DFT results

compound, case, method, remark, BE(W 4f7/2) relative to the Fermi edge with single-line experimental calibration [eV], W 4f7/2 binding energy shift relative to the substrate peak [eV], initial-state contribution to the substrate-referenced tungsten 4f7/2 binding-energy shift [eV], W 4f7/2 core-level shift from the substrate line (final-state part only) [eV]
bare W(110), "surface W atom (bonded to H and 10 W; level with the adsorbate-free surface's top heavy atom) beside intact adsorbed ZrCp(NMe2)3, coverage 0.88 per nm²", r²SCAN ΔSCF on r²SCAN+rVV10 geometries, "its lab check passed, but had no case like this; partly dissociated, with a bond stretched by over 18%", 31.14, -0.25, -0.10, -0.15